DFT results

HISS predicts that BeZn8Te9 in R3m, No. 160 (far pair) has a calculated largest gap near E_F of 2.778 eV and a calculated energy gap between occupied and unoccupied states of 2.778 eV.
HSE06 hybrid DFT gives Ru at the Si position (Ru_Si) in chalcopyrite zinc silicon diphosphide in I-42d, No. 122 (1 in 10) a calculated largest gap near E_F of 1.530 eV and a calculated energy gap between occupied and unoccupied states of 1.530 eV. Experimentally, undoped ZnSiP2 (chalcopyrite, I-42d) has a band gap of 2.07 eV.
HSE06 hybrid DFT gives Ba3NiN2O in P4/mmm, No. 123 a calculated largest gap near E_F of 1.465 eV, a calculated energy gap between occupied and unoccupied states of 1.465 eV and a maximum local spin moment of 1.182 Bohr magnetons.
PBE0-1/3 gives germanium(IV) sulfide in I-42d, No. 122 a calculated largest gap near E_F of 5.167 eV and a calculated energy gap between occupied and unoccupied states of 5.167 eV. In the lab, GeS2 (amorphous) shows an optical gap of 3.07 eV (298 K, Tauc gap).